## Zr-doped tetragonal HfO2 (P42/nmc, 25% cation substitution) with dopants sequentially filling adjacent cation planes perpendicular to the a axis of the polar phase, stress-free, Hf24Zr8O64 cell
r2SCAN+rVV10 results
mean Born effective charge of Zr: 5.38 e
mean Born effective charge of Hf: 5.30 e
mean Born effective charge of O: -2.66 e